First-principles data

W3MoSe6Te2 [Pmm2], antimony-for-tellurium substitution (Sb_Te), 1 in 4 by optB88-vdW -> substitution energy 1.2 eV